Relaxed structures from a DFT study of an N vacancy near the interface of pseudomorphic Al0.25Ga0.75N on GaN(0001)

They can include metastable forms and reference structures, such as a clean host or a free molecule. Learned potentials proposed many of the starting structures, and made any amorphous part.

A reaction's end (Al20Ga140H2N159, charge +1), relaxed in r2SCAN under constraints:
321
Lattice="12.7344 0 0 0 11.0283 0 0 0 25.7721" pbc="T T T"
N 0.002 1.841 0.714
N 3.184 1.839 0.67
N 6.368 1.841 0.717
N 9.552 1.839 0.669
N 1.591 4.595 0.714
N 4.777 4.595 0.718
N 7.958 4.595 0.718
N 11.145 4.596 0.715
N 0 7.355 0.669
N 3.184 7.356 0.718
N 6.368 7.353 0.673
N 9.551 7.355 0.715
N 1.594 10.111 0.714
N 4.774 10.11 0.716
N 7.962 10.11 0.718
N 11.142 10.11 0.712
Ga 1.597 0.924 1.343
Ga 4.77 0.923 1.343
Ga 7.965 0.923 1.343
Ga 11.138 0.923 1.341
Ga 3.183 3.671 1.343
Ga 9.552 3.671 1.342
Ga 1.586 6.438 1.342
Ga 4.78 6.437 1.345
Ga 7.954 6.437 1.344
Ga 11.148 6.438 1.341
Ga 0 9.186 1.341
Ga 6.367 9.185 1.343
Ga 0 3.677 1.353
Ga 6.367 3.677 1.355
Ga 3.183 9.192 1.355
Ga 9.552 9.191 1.353
N 1.591 0.92 3.297
N 4.771 0.92 3.297
N 7.958 0.92 3.297
N 11.138 0.92 3.295
N 3.181 3.674 3.297
N 6.364 3.676 3.305
N 9.548 3.674 3.296
N 12.732 3.676 3.303
N 1.588 6.434 3.296
N 4.775 6.434 3.299
N 7.954 6.434 3.298
N 11.142 6.434 3.295
N 3.181 9.19 3.304
N 6.364 9.188 3.297
N 9.548 9.19 3.303
N 12.732 9.188 3.295
Ga 3.181 1.838 3.937
Ga 6.364 1.837 3.934
Ga 9.548 1.838 3.935
Ga 12.732 1.837 3.932
Ga 1.59 4.595 3.932
Ga 4.772 4.595 3.934
Ga 7.957 4.595 3.934
Ga 11.139 4.595 3.931
Ga 3.181 7.351 3.933
Ga 6.364 7.352 3.938
Ga 9.548 7.351 3.932
Ga 12.732 7.352 3.934
Ga 1.588 10.11 3.932
Ga 4.774 10.11 3.933
Ga 7.955 10.11 3.933
Ga 11.141 10.109 3.93
N 3.179 1.837 5.892
N 6.361 1.837 5.891
N 9.544 1.837 5.889
N 12.729 1.837 5.888
N 1.588 4.594 5.888
N 4.77 4.593 5.891
N 7.953 4.593 5.89
N 11.136 4.594 5.887
N 3.179 7.35 5.889
N 12.729 7.35 5.888
N 6.362 7.351 5.892
N 9.545 7.35 5.888
N 1.587 10.108 5.888
N 4.771 10.109 5.89
N 7.953 10.108 5.889
N 11.137 10.107 5.886
Ga 1.586 0.917 6.521
Ga 4.77 0.917 6.524
Ga 7.952 0.917 6.522
Ga 11.136 0.917 6.518
Ga 3.178 3.675 6.523
Ga 6.361 3.674 6.525
Ga 9.545 3.675 6.521
Ga 12.729 3.676 6.519
Ga 1.587 6.431 6.521
Ga 4.77 6.43 6.524
Ga 7.954 6.431 6.522
Ga 11.136 6.431 6.52
Ga 3.179 9.188 6.52
Ga 6.362 9.189 6.523
Ga 9.545 9.188 6.519
Ga 12.728 9.188 6.518
N 1.583 0.916 8.479
N 4.767 0.916 8.483
N 7.948 0.917 8.481
N 11.131 0.916 8.473
N 3.175 3.673 8.483
N 6.357 3.672 8.487
N 9.541 3.674 8.478
N 12.726 3.676 8.479
N 1.585 6.429 8.479
N 4.768 6.428 8.482
N 7.951 6.429 8.479
N 11.134 6.43 8.476
N 3.179 9.186 8.48
N 6.359 9.188 8.481
N 9.542 9.187 8.478
N 12.725 9.186 8.473
Ga 3.174 1.835 9.108
Ga 6.358 1.833 9.116
Ga 9.541 1.836 9.106
Ga 12.721 1.836 9.1
Ga 1.585 4.593 9.111
Ga 4.766 4.591 9.116
Ga 7.952 4.593 9.112
Ga 11.132 4.594 9.108
Ga 3.176 7.347 9.109
Ga 6.36 7.349 9.108
Ga 9.543 7.348 9.108
Ga 12.725 7.348 9.105
Ga 1.582 10.102 9.1
Ga 4.769 10.107 9.112
Ga 7.951 10.107 9.109
Ga 11.135 10.107 9.105
N 3.168 1.831 11.073
N 6.352 1.83 11.083
N 9.537 1.836 11.062
N 12.715 1.836 11.057
N 1.586 4.592 11.077
N 4.76 4.589 11.083
N 7.949 4.591 11.073
N 11.129 4.594 11.067
N 3.175 7.346 11.069
N 6.359 7.348 11.067
N 9.542 7.346 11.068
N 12.724 7.346 11.061
N 1.579 10.097 11.058
N 4.769 10.11 11.078
N 7.949 10.107 11.069
N 11.135 10.107 11.064
Ga 1.563 0.905 11.669
Ga 4.758 0.916 11.706
Ga 7.953 0.914 11.701
Ga 11.127 0.915 11.695
Ga 3.17 3.667 11.704
Ga 6.358 3.673 11.698
Ga 9.541 3.671 11.701
Ga 12.72 3.673 11.686
Ga 1.58 6.434 11.699
Ga 4.767 6.433 11.701
Ga 7.951 6.43 11.701
Ga 11.134 6.43 11.701
Ga 3.173 9.185 11.687
Ga 6.362 9.184 11.7
Ga 9.543 9.185 11.689
Ga 12.721 9.182 11.695
N 1.567 0.908 13.627
N 12.722 3.676 13.638
N 3.177 9.187 13.641
N 9.543 9.185 13.641
N 4.711 0.937 13.704
N 7.979 0.932 13.666
N 11.094 0.932 13.656
N 3.164 3.617 13.701
N 9.541 3.638 13.665
N 6.353 3.67 13.657
N 4.796 6.447 13.668
N 7.923 6.445 13.665
N 11.165 6.447 13.664
N 1.553 6.452 13.666
N 12.72 9.147 13.656
N 6.362 9.152 13.667
Al 3.101 1.795 14.209
Ga 6.362 1.83 14.271
Al 9.545 1.837 14.262
Ga 12.704 1.839 14.272
Ga 1.569 4.599 14.264
Ga 4.764 4.594 14.271
Ga 7.954 4.592 14.279
Ga 11.131 4.596 14.279
Al 6.366 7.346 14.256
Ga 9.546 7.349 14.278
Ga 3.175 7.351 14.277
Al 12.72 7.353 14.261
Ga 1.573 10.089 14.273
Ga 4.769 10.095 14.265
Ga 7.959 10.104 14.276
Ga 11.134 10.108 14.274
N 9.578 1.845 16.157
N 0.004 1.886 16.222
N 6.417 1.855 16.236
N 1.524 4.624 16.23
N 4.809 4.619 16.236
N 7.926 4.569 16.24
N 11.171 4.585 16.238
N 6.388 7.343 16.155
N 3.183 7.397 16.241
N 9.55 7.387 16.238
N 12.717 7.376 16.158
N 4.769 10.046 16.233
N 1.627 10.094 16.224
N 8.003 10.089 16.24
N 11.111 10.099 16.232
Ga 1.715 0.998 16.712
Ga 8.04 0.915 16.849
Ga 11.166 0.924 16.842
H 3.813 2.196 16.776
Ga 9.557 3.671 16.846
Al 12.719 3.674 16.842
Ga 7.969 6.424 16.849
Ga 11.146 6.442 16.848
Ga 0 9.214 16.843
Al 3.171 9.198 16.845
Al 9.566 9.187 16.841
Al 6.376 3.679 16.85
Ga 1.552 6.506 16.851
Ga 4.801 6.491 16.851
Ga 6.42 9.139 16.854
Ga 5.065 0.724 16.965
Ga 3.146 4.013 16.956
H 4.407 2.537 17.205
N 1.66 0.96 18.739
N 0.001 3.686 18.73
N 6.364 3.674 18.738
N 3.193 9.193 18.732
N 9.56 9.193 18.732
N 4.777 0.905 18.84
N 8.009 0.939 18.803
N 11.126 0.944 18.796
N 9.554 3.64 18.801
N 3.169 3.681 18.834
N 1.557 6.466 18.803
N 4.815 6.462 18.805
N 7.932 6.45 18.803
N 11.181 6.459 18.803
N 6.381 9.148 18.805
N 0.009 9.166 18.797
Ga 0.027 1.845 19.385
Al 3.188 1.84 19.405
Al 9.572 1.842 19.413
Ga 6.405 1.854 19.447
Ga 1.55 4.617 19.449
Ga 4.804 4.613 19.444
Ga 7.964 4.594 19.418
Ga 11.148 4.598 19.414
Ga 3.183 7.366 19.421
Al 6.381 7.35 19.422
Ga 9.558 7.363 19.415
Al 12.733 7.371 19.413
Ga 1.607 10.133 19.386
Ga 7.981 10.106 19.421
Ga 11.146 10.114 19.411
Ga 4.776 10.066 19.454
N 3.197 1.846 21.285
N 9.56 1.841 21.297
N 0.014 1.88 21.349
N 0.004 7.36 21.297
N 6.373 7.354 21.303
N 1.634 10.102 21.349
N 6.379 1.88 21.382
N 1.558 4.585 21.384
N 4.816 4.583 21.381
N 7.93 4.578 21.369
N 11.179 4.58 21.366
N 3.187 7.394 21.37
N 9.555 7.393 21.367
N 4.75 10.086 21.388
N 7.998 10.093 21.371
N 11.115 10.095 21.364
Ga 1.606 0.929 21.972
Ga 4.776 0.926 21.983
Ga 7.981 0.923 21.987
Ga 11.149 0.928 21.971
Al -0.001 3.675 21.979
Ga 3.187 3.673 21.983
Al 6.376 3.682 21.992
Ga 9.557 3.671 21.98
Ga 1.585 6.448 21.988
Ga 4.786 6.447 21.989
Ga 7.96 6.439 21.983
Ga 11.154 6.442 21.978
Ga 0.008 9.193 21.971
Al 3.181 9.194 21.983
Ga 6.38 9.182 21.991
Al 9.559 9.193 21.979
N 1.632 0.943 23.924
N 4.744 0.942 23.931
N 7.999 0.941 23.935
N 11.114 0.943 23.925
N 3.186 3.638 23.93
N 9.553 3.639 23.93
N 0.001 3.677 23.867
N 6.37 3.679 23.875
N 1.559 6.457 23.935
N 4.812 6.457 23.936
N 7.927 6.455 23.933
N 11.181 6.456 23.93
N 0.005 9.155 23.925
N 3.184 9.193 23.869
N 6.372 9.152 23.938
N 9.555 9.193 23.867
Ga 0.004 1.844 24.537
Al 3.186 1.84 24.547
Ga 6.372 1.844 24.542
Al 9.557 1.841 24.546
Ga 1.588 4.595 24.538
Ga 4.781 4.596 24.542
Ga 7.96 4.595 24.542
Ga 11.149 4.596 24.538
Al 0.002 7.357 24.546
Ga 3.185 7.361 24.543
Ga 9.555 7.359 24.539
Ga 1.597 10.112 24.538
Ga 4.773 10.109 24.54
Ga 7.969 10.109 24.543
Ga 11.143 10.111 24.534
Al 6.371 7.354 24.552

A reaction's end (Al20Ga140H2N159, charge +1), relaxed in r2SCAN:
321
Lattice="12.7344 0 0 0 11.0283 0 0 0 25.7721" pbc="T T T"
N 0.003 1.842 0.716
N 3.185 1.84 0.671
N 6.369 1.842 0.718
N 9.554 1.84 0.671
N 1.592 4.596 0.715
N 4.778 4.597 0.718
N 7.96 4.597 0.719
N 11.147 4.596 0.715
N 0.002 7.355 0.669
N 3.185 7.357 0.718
N 6.37 7.354 0.674
N 9.553 7.356 0.715
N 1.595 10.111 0.716
N 4.775 10.111 0.716
N 7.963 10.111 0.718
N 11.143 10.111 0.714
Ga 1.599 0.924 1.343
Ga 4.772 0.924 1.343
Ga 7.966 0.924 1.342
Ga 11.139 0.924 1.342
Ga 3.185 3.672 1.343
Ga 9.553 3.672 1.342
Ga 1.587 6.438 1.341
Ga 4.782 6.438 1.344
Ga 7.956 6.439 1.344
Ga 11.149 6.438 1.341
Ga 0.001 9.187 1.341
Ga 6.368 9.187 1.343
Ga 0.002 3.678 1.353
Ga 6.369 3.678 1.355
Ga 3.185 9.193 1.355
Ga 9.553 9.192 1.353
N 1.591 0.92 3.297
N 4.771 0.92 3.297
N 7.957 0.92 3.297
N 11.138 0.92 3.296
N 3.181 3.673 3.297
N 6.364 3.676 3.305
N 9.548 3.674 3.296
N 12.732 3.676 3.303
N 1.588 6.433 3.295
N 4.775 6.433 3.298
N 7.954 6.434 3.298
N 11.141 6.434 3.295
N 3.181 9.19 3.305
N 6.364 9.188 3.297
N 9.547 9.19 3.303
N 12.732 9.187 3.295
Ga 3.181 1.838 3.937
Ga 6.364 1.837 3.933
Ga 9.547 1.838 3.934
Ga 12.731 1.837 3.931
Ga 1.59 4.595 3.931
Ga 4.772 4.595 3.934
Ga 7.957 4.595 3.933
Ga 11.138 4.595 3.93
Ga 3.181 7.35 3.932
Ga 6.364 7.352 3.937
Ga 9.548 7.351 3.932
Ga 12.731 7.35 3.933
Ga 1.588 10.109 3.932
Ga 4.774 10.11 3.933
Ga 7.955 10.109 3.932
Ga 11.14 10.108 3.929
N 3.177 1.835 5.892
N 6.359 1.835 5.89
N 9.541 1.836 5.888
N 12.727 1.835 5.888
N 1.587 4.592 5.888
N 4.769 4.592 5.891
N 7.952 4.593 5.889
N 11.134 4.593 5.886
N 3.178 7.347 5.888
N 6.36 7.349 5.892
N 9.543 7.349 5.888
N 12.728 7.346 5.887
N 1.585 10.105 5.888
N 4.77 10.107 5.889
N 7.951 10.107 5.888
N 11.134 10.105 5.884
Ga 1.583 0.915 6.519
Ga 4.768 0.916 6.522
Ga 7.95 0.915 6.521
Ga 11.132 0.914 6.514
Ga 3.177 3.674 6.522
Ga 6.36 3.673 6.523
Ga 9.543 3.674 6.52
Ga 12.727 3.676 6.516
Ga 1.586 6.43 6.52
Ga 4.769 6.429 6.523
Ga 7.952 6.43 6.522
Ga 11.134 6.429 6.52
Ga 3.178 9.185 6.517
Ga 6.36 9.187 6.522
Ga 9.542 9.186 6.519
Ga 12.724 9.185 6.515
N 1.578 0.912 8.48
N 4.763 0.914 8.483
N 7.944 0.914 8.479
N 11.124 0.911 8.469
N 3.174 3.67 8.483
N 6.356 3.671 8.485
N 9.539 3.672 8.477
N 12.723 3.676 8.474
N 1.583 6.427 8.478
N 4.766 6.427 8.482
N 7.948 6.428 8.48
N 11.13 6.427 8.476
N 3.177 9.181 8.476
N 6.356 9.185 8.48
N 9.537 9.184 8.478
N 12.718 9.179 8.47
Ga 3.171 1.832 9.105
Ga 6.356 1.833 9.111
Ga 9.536 1.833 9.104
Ga 12.711 1.836 9.089
Ga 1.581 4.59 9.108
Ga 4.765 4.591 9.113
Ga 7.95 4.592 9.112
Ga 11.129 4.591 9.108
Ga 3.174 7.343 9.111
Ga 6.358 7.348 9.111
Ga 9.54 7.346 9.11
Ga 12.723 7.342 9.105
Ga 1.578 10.091 9.09
Ga 4.766 10.103 9.108
Ga 7.946 10.104 9.11
Ga 11.13 10.102 9.103
N 12.697 1.836 11.043
N 1.571 10.078 11.044
N 3.16 1.826 11.077
N 6.349 1.831 11.077
N 9.529 1.833 11.06
N 1.583 4.587 11.074
N 4.76 4.589 11.079
N 7.948 4.592 11.072
N 11.127 4.589 11.068
N 3.172 7.34 11.073
N 6.355 7.349 11.069
N 9.539 7.343 11.069
N 12.722 7.334 11.062
N 4.763 10.105 11.073
N 7.942 10.105 11.071
N 11.129 10.101 11.062
Ga 1.537 0.888 11.626
Ga 4.763 0.91 11.691
Ga 7.946 0.913 11.703
Ga 11.115 0.91 11.69
Ga 3.171 3.671 11.693
Ga 6.359 3.673 11.697
Ga 9.538 3.668 11.702
Ga 12.719 3.669 11.686
Ga 1.579 6.426 11.706
Ga 4.767 6.431 11.707
Ga 7.947 6.43 11.706
Ga 11.129 6.424 11.703
Ga 3.17 9.181 11.688
Ga 6.354 9.184 11.707
Ga 9.535 9.182 11.69
Ga 12.712 9.169 11.691
N 1.53 0.882 13.567
N 12.73 3.667 13.643
N 3.172 9.187 13.645
N 9.532 9.183 13.641
N 4.71 0.942 13.691
N 7.968 0.934 13.666
N 11.079 0.923 13.653
N 3.174 3.608 13.695
N 9.541 3.636 13.666
N 6.36 3.675 13.651
N 1.558 6.432 13.676
N 4.797 6.446 13.671
N 11.161 6.438 13.666
N 7.917 6.452 13.67
N 12.708 9.126 13.656
N 6.346 9.162 13.675
Al 3.079 1.776 14.064
Ga 12.692 1.825 14.249
Ga 6.359 1.844 14.283
Al 9.533 1.835 14.262
Ga 1.587 4.578 14.288
Ga 4.777 4.594 14.286
Ga 7.957 4.599 14.283
Ga 11.135 4.587 14.281
Ga 3.178 7.347 14.284
Ga 9.544 7.348 14.281
Al 12.723 7.33 14.264
Al 6.36 7.357 14.268
Ga 1.558 10.076 14.251
Ga 4.757 10.113 14.288
Ga 7.949 10.109 14.282
Ga 11.125 10.097 14.272
H 2.576 1.453 15.706
N 9.562 1.848 16.157
N 6.437 1.898 16.24
N 12.692 1.871 16.215
N 4.864 4.644 16.242
N 7.952 4.596 16.242
N 11.196 4.572 16.239
N 0.004 7.32 16.161
N 3.193 7.404 16.244
N 6.38 7.392 16.165
N 9.56 7.389 16.24
N 1.59 10.04 16.217
N 7.994 10.103 16.242
N 11.108 10.083 16.233
N 1.616 4.532 16.255
N 4.725 10.164 16.256
H 3.894 2.261 16.719
Ga 1.457 0.834 16.801
Ga 11.114 0.912 16.845
Al 0.015 3.666 16.846
Ga 9.568 3.676 16.848
Ga 11.148 6.425 16.85
Ga 12.708 9.144 16.844
Al 3.176 9.207 16.848
Al 9.55 9.187 16.843
Ga 8.011 0.927 16.855
Al 6.405 3.703 16.854
Ga 1.598 6.44 16.852
Ga 4.809 6.493 16.857
Ga 7.963 6.453 16.85
Ga 6.378 9.208 16.856
Ga 4.947 0.933 16.954
Ga 3.283 3.83 16.956
N 1.663 0.959 18.73
N 0.016 3.683 18.733
N 6.381 3.687 18.743
N 3.195 9.201 18.734
N 9.558 9.197 18.733
N 8.013 0.947 18.809
N 11.127 0.942 18.798
N 9.565 3.644 18.803
N 1.568 6.46 18.803
N 4.822 6.471 18.811
N 7.935 6.463 18.805
N 11.185 6.457 18.803
N 0.009 9.159 18.798
N 6.377 9.165 18.807
N 4.784 0.937 18.861
N 3.202 3.681 18.863
Al 9.571 1.847 19.418
Ga 0.016 1.855 19.402
Al 3.209 1.856 19.408
Ga 1.582 4.612 19.44
Ga 7.973 4.604 19.419
Ga 11.159 4.598 19.415
Al 0.007 7.359 19.414
Ga 3.192 7.368 19.42
Al 6.383 7.366 19.42
Ga 9.562 7.366 19.416
Ga 1.61 10.112 19.403
Ga 4.782 10.097 19.441
Ga 7.979 10.115 19.421
Ga 11.144 10.11 19.414
Ga 6.41 1.867 19.451
Ga 4.82 4.622 19.452
N 3.192 1.845 21.291
N 9.565 1.845 21.301
N 0.01 7.36 21.297
N 6.378 7.362 21.304
N 0.017 1.88 21.353
N 6.384 1.888 21.39
N 1.565 4.586 21.382
N 4.825 4.589 21.391
N 7.938 4.584 21.371
N 11.187 4.581 21.367
N 3.191 7.398 21.371
N 9.561 7.397 21.369
N 1.634 10.104 21.353
N 4.751 10.094 21.383
N 8.001 10.098 21.372
N 11.118 10.096 21.365
Ga 1.61 0.93 21.98
Ga 4.778 0.931 21.982
Ga 7.983 0.928 21.989
Ga 11.149 0.928 21.976
Al 0.007 3.68 21.98
Ga 3.193 3.676 21.982
Al 6.384 3.688 21.996
Ga 9.562 3.675 21.982
Ga 1.592 6.448 21.987
Ga 7.963 6.445 21.983
Ga 11.159 6.443 21.979
Ga 4.792 6.452 21.99
Ga 0.008 9.191 21.974
Al 3.188 9.198 21.982
Ga 6.38 9.189 21.989
Al 9.56 9.196 21.98
N 1.633 0.944 23.929
N 4.746 0.945 23.932
N 8.002 0.943 23.937
N 11.116 0.944 23.927
N 3.19 3.64 23.932
N 9.557 3.641 23.932
N 0.005 3.678 23.867
N 6.375 3.683 23.879
N 1.563 6.459 23.935
N 4.815 6.461 23.938
N 7.93 6.458 23.934
N 11.184 6.457 23.93
N 0.007 9.156 23.926
N 3.186 9.196 23.869
N 6.374 9.155 23.937
N 9.557 9.195 23.868
Ga 0.006 1.846 24.54
Al 3.189 1.843 24.549
Ga 6.374 1.847 24.542
Al 9.559 1.843 24.548
Ga 1.593 4.596 24.538
Ga 4.785 4.599 24.542
Ga 7.964 4.599 24.544
Ga 11.153 4.597 24.538
Al 0.005 7.358 24.546
Ga 3.188 7.363 24.543
Ga 9.557 7.361 24.539
Ga 1.6 10.112 24.54
Ga 4.776 10.112 24.539
Ga 7.97 10.111 24.542
Ga 11.145 10.112 24.536
Al 6.374 7.357 24.552

A reaction's end (Al20Ga140H2N159, charge +1), relaxed in HSE06:
321
Lattice="12.7344 0 0 0 11.0283 0 0 0 25.7721" pbc="T T T"
N 3.183 1.838 0.676
N 6.367 1.84 0.721
N 9.55 1.839 0.673
N 12.733 1.841 0.719
N 1.588 4.594 0.72
N 4.776 4.594 0.721
N 7.956 4.595 0.718
N 11.143 4.595 0.717
N 3.182 7.355 0.722
N 6.367 7.352 0.675
N 9.55 7.355 0.714
N 12.732 7.353 0.674
N 1.592 10.109 0.72
N 4.773 10.108 0.72
N 7.96 10.108 0.718
N 11.139 10.109 0.716
Ga 1.595 0.923 1.341
Ga 4.769 0.922 1.342
Ga 7.964 0.922 1.341
Ga 11.136 0.922 1.34
Ga 3.182 3.671 1.342
Ga 9.55 3.671 1.339
Ga 1.584 6.436 1.341
Ga 4.78 6.436 1.341
Ga 7.954 6.437 1.339
Ga 11.145 6.437 1.339
Ga 6.367 9.185 1.341
Ga 12.732 9.185 1.34
Ga 6.367 3.677 1.354
Ga 12.732 3.676 1.354
Ga 3.182 9.191 1.355
Ga 9.55 9.19 1.352
N 1.593 0.921 3.298
N 4.773 0.921 3.299
N 7.961 0.921 3.297
N 11.14 0.92 3.296
N -0.001 3.677 3.306
N 3.183 3.674 3.299
N 6.367 3.677 3.307
N 9.55 3.675 3.295
N 1.588 6.435 3.297
N 4.777 6.434 3.297
N 7.958 6.435 3.295
N 11.143 6.435 3.295
N -0.001 9.19 3.296
N 3.183 9.192 3.306
N 6.367 9.189 3.297
N 9.551 9.19 3.303
Ga -0.001 1.837 3.93
Ga 3.183 1.839 3.935
Ga 6.367 1.837 3.93
Ga 9.551 1.84 3.931
Ga 1.592 4.596 3.93
Ga 4.773 4.596 3.93
Ga 7.961 4.597 3.928
Ga 11.14 4.597 3.928
Ga 3.183 7.352 3.926
Ga 6.368 7.352 3.93
Ga 9.55 7.352 3.93
Ga 12.732 7.353 3.931
Ga 1.589 10.111 3.93
Ga 4.777 10.111 3.93
Ga 7.959 10.11 3.927
Ga 11.142 10.11 3.929
N 0.001 1.837 5.89
N 3.184 1.839 5.894
N 6.368 1.837 5.89
N 9.552 1.84 5.887
N 1.592 4.596 5.89
N 4.774 4.596 5.889
N 7.962 4.597 5.885
N 11.14 4.598 5.885
N 3.183 7.353 5.882
N 6.369 7.352 5.886
N 9.551 7.353 5.888
N 12.732 7.354 5.887
N 1.59 10.112 5.889
N 4.777 10.111 5.89
N 7.962 10.11 5.884
N 11.142 10.11 5.886
Ga 1.592 0.921 6.521
Ga 4.776 0.92 6.52
Ga 7.963 0.918 6.513
Ga 11.141 0.918 6.516
Ga 3.183 3.677 6.52
Ga 6.371 3.679 6.51
Ga 9.551 3.678 6.518
Ga 12.73 3.678 6.511
Ga 1.59 6.438 6.511
Ga 4.776 6.438 6.511
Ga 7.961 6.434 6.518
Ga 11.141 6.434 6.519
Ga 3.182 9.189 6.51
Ga 6.372 9.19 6.511
Ga 9.552 9.19 6.519
Ga 12.731 9.192 6.516
N 1.594 0.922 8.489
N 4.776 0.92 8.488
N 7.966 0.917 8.471
N 11.142 0.918 8.475
N 3.183 3.678 8.488
N 6.373 3.68 8.469
N 9.55 3.676 8.477
N 12.726 3.678 8.471
N 1.589 6.442 8.468
N 4.776 6.441 8.469
N 7.962 6.433 8.477
N 11.141 6.435 8.478
N 3.181 9.187 8.47
N 6.376 9.188 8.468
N 9.553 9.191 8.481
N 12.731 9.193 8.475
Ga 3.185 1.84 9.109
Ga 6.383 1.843 9.087
Ga 9.554 1.839 9.106
Ga 12.726 1.842 9.097
Ga 1.577 4.607 9.084
Ga 4.786 4.606 9.086
Ga 7.963 4.598 9.109
Ga 11.137 4.599 9.109
Ga 3.182 7.35 9.103
Ga 6.372 7.352 9.102
Ga 9.551 7.352 9.111
Ga 12.73 7.356 9.105
Ga 1.589 10.102 9.096
Ga 4.78 10.093 9.083
Ga 7.962 10.11 9.107
Ga 11.143 10.112 9.111
N 6.393 1.842 11.045
N 1.567 4.618 11.038
N 4.791 4.613 11.044
N 4.785 10.078 11.038
N 3.191 1.842 11.118
N 9.557 1.841 11.066
N 12.724 1.843 11.06
N 7.961 4.595 11.072
N 11.135 4.6 11.071
N 3.182 7.348 11.066
N 6.374 7.349 11.062
N 9.55 7.351 11.073
N 12.728 7.359 11.065
N 1.589 10.1 11.059
N 7.96 10.111 11.07
N 11.146 10.115 11.074
Ga 1.555 0.899 11.65
Ga 4.833 0.878 11.61
Ga 3.174 3.747 11.611
Ga 7.976 0.919 11.701
Ga 11.138 0.922 11.71
Ga 6.368 3.677 11.686
Ga 9.55 3.675 11.707
Ga 12.726 3.683 11.688
Ga 1.58 6.448 11.7
Ga 4.782 6.445 11.697
Ga 7.96 6.431 11.707
Ga 11.142 6.437 11.707
Ga 3.185 9.186 11.686
Ga 6.379 9.178 11.7
Ga 9.554 9.19 11.696
Ga 12.729 9.188 11.709
N 1.63 0.943 13.647
N 4.79 0.886 13.569
N 3.159 3.705 13.57
N 6.35 3.666 13.646
N 12.731 3.68 13.641
N 3.184 9.193 13.64
N 9.556 9.19 13.648
N 7.999 0.933 13.67
N 11.127 0.943 13.676
Al 3.225 1.862 13.748
N 9.546 3.641 13.672
N 7.927 6.444 13.671
N 1.556 6.46 13.667
N 4.802 6.456 13.667
N 11.174 6.455 13.672
N 6.373 9.148 13.668
N 0.011 9.17 13.674
Ga 6.379 1.821 14.268
Al 9.559 1.839 14.276
Ga 0.01 1.852 14.296
Ga 1.575 4.607 14.269
Ga 4.763 4.609 14.268
Ga 7.95 4.588 14.286
Ga 11.138 4.599 14.287
Al 6.369 7.347 14.271
Ga 3.178 7.357 14.283
Ga 9.549 7.352 14.287
Al 12.731 7.364 14.274
Ga 1.606 10.116 14.296
Ga 4.779 10.094 14.268
Ga 7.966 10.102 14.285
Ga 11.145 10.113 14.289
H 4.366 2.515 15.09
H 3.825 2.207 15.565
N 6.32 1.845 16.247
N 9.55 1.835 16.172
N 0.036 1.873 16.249
N 4.752 4.545 16.247
N 1.554 4.575 16.236
N 7.903 4.562 16.244
N 11.168 4.577 16.244
N 6.354 7.337 16.169
N -0.001 7.366 16.17
N 3.177 7.391 16.243
N 9.543 7.383 16.244
N 1.641 10.132 16.249
N 4.739 10.092 16.235
N 7.985 10.086 16.244
N 11.113 10.095 16.245
Al 9.553 9.187 16.847
Ga 7.969 0.913 16.855
Ga 11.153 0.923 16.853
Ga 1.703 0.99 16.883
Al 6.343 3.662 16.853
Ga 9.542 3.666 16.851
Al 12.724 3.673 16.852
Ga 4.768 6.434 16.857
Ga 7.947 6.427 16.851
Ga 11.147 6.442 16.852
Ga 1.574 6.455 16.854
Ga 0.008 9.207 16.854
Al 3.175 9.193 16.853
Ga 6.375 9.164 16.853
Ga 4.808 0.843 16.968
Ga 3.125 3.729 16.966
N 6.356 3.671 18.742
N 12.731 3.678 18.741
N 3.183 9.189 18.742
N 9.549 9.191 18.737
N 1.622 0.938 18.843
N 7.988 0.937 18.807
N 11.111 0.94 18.806
N 9.545 3.638 18.805
N 4.803 6.448 18.808
N 7.922 6.448 18.805
N 1.555 6.451 18.807
N 11.172 6.453 18.805
N 6.363 9.15 18.806
N 0.001 9.157 18.806
N 4.749 0.926 18.872
N 3.174 3.651 18.872
Al 3.174 1.834 19.447
Al 9.552 1.838 19.414
Ga 12.729 1.847 19.426
Ga 6.383 1.852 19.446
Ga 4.793 4.6 19.447
Ga 7.95 4.59 19.417
Ga 11.142 4.593 19.417
Al 6.367 7.348 19.416
Ga 3.178 7.357 19.424
Ga 9.548 7.36 19.415
Al 12.728 7.357 19.415
Ga 1.595 10.104 19.427
Ga 7.966 10.103 19.419
Ga 11.134 10.107 19.416
Ga 1.556 4.604 19.452
Ga 4.766 10.076 19.453
N 3.184 1.839 21.325
N 9.549 1.837 21.3
N 6.365 7.351 21.302
N 12.732 7.353 21.301
N 6.369 1.877 21.389
N 12.731 1.877 21.379
N 1.552 4.58 21.392
N 4.809 4.578 21.389
N 7.923 4.575 21.371
N 11.171 4.577 21.371
N 3.181 7.388 21.376
N 9.548 7.389 21.369
N 1.623 10.088 21.38
N 4.742 10.084 21.392
N 7.989 10.09 21.372
N 11.108 10.091 21.37
Ga 1.595 0.922 21.988
Ga 4.768 0.922 21.993
Ga 7.97 0.921 21.987
Ga 11.132 0.923 21.982
Ga 3.18 3.67 21.993
Al 6.369 3.678 21.994
Ga 9.548 3.666 21.98
Al 12.726 3.676 21.991
Ga 1.579 6.443 21.99
Ga 4.782 6.442 21.99
Ga 7.95 6.436 21.98
Ga 11.147 6.438 21.979
Al 3.178 9.187 21.993
Ga 6.371 9.177 21.989
Al 9.55 9.189 21.979
Ga 12.73 9.182 21.982
N 1.623 0.939 23.939
N 4.741 0.938 23.942
N 7.993 0.938 23.937
N 11.106 0.939 23.934
N 3.181 3.638 23.942
N 9.549 3.636 23.933
N 6.366 3.676 23.88
N 12.731 3.676 23.878
N 1.555 6.455 23.94
N 4.808 6.455 23.94
N 7.923 6.452 23.932
N 11.175 6.453 23.932
N 6.367 9.15 23.939
N 3.181 9.189 23.88
N 9.549 9.19 23.869
N 12.732 9.151 23.935
Ga 6.367 1.843 24.543
Al 9.55 1.838 24.548
Ga 12.731 1.843 24.541
Ga 1.584 4.593 24.543
Ga 4.778 4.593 24.544
Ga 7.954 4.593 24.541
Ga 11.144 4.594 24.539
Ga 3.181 7.357 24.545
Ga 9.549 7.358 24.536
Al 12.731 7.353 24.549
Ga 1.593 10.107 24.542
Ga 4.77 10.105 24.543
Ga 7.964 10.106 24.541
Ga 11.136 10.107 24.538
Al 3.182 1.838 24.552
Al 6.367 7.352 24.551
